Computed values

With r²SCAN, we obtain for MnN3PaRb in P2_1/m, No. 11 a V/N of 20 Å³/atom.
With r²SCAN, we obtain for N3ScW in P2_1/m, No. 11 a V/N of 14 Å³/atom.
Calculations on Np3Rb3Se8U in R-3m, No. 166 with r2SCAN+rVV10 yield a V/N of 33 Å³/atom.
With r2SCAN+U, we obtain for CoGeO4Zn in Cmcm, No. 63 a V/N of 11 Å³/atom.
Calculations on CuPdSe in C2/m, No. 12 with r²SCAN yield a V/N of 17 Å³/atom.
Calculations on F2O6Rb in C2/m, No. 12 with r2SCAN+rVV10 yield a V/N of 16 Å³/atom.
Calculations on BaBiSn4 in Immm, No. 71 with r²SCAN yield a V/N of 32 Å³/atom.
Calculations on CoPt9Ti2 in P4/mmm, No. 123 with r²SCAN yield a V/N of 15 Å³/atom.
Calculations on Au2Rb3Sb2Tl in Pm, No. 6 with r2SCAN+rVV10 yield a V/N of 34 Å³/atom.
Calculations on ZrCu4Al8 in I4/mmm with r²SCAN yield a V/N of 14 Å³/atom.
With r²SCAN, we obtain for Rh2Ti3W in P4/mmm, No. 123 a V/N of 15 Å³/atom.
Calculations on RbNa2Cu3As2 in R-3m with r²SCAN yield a V/N of 22 Å³/atom.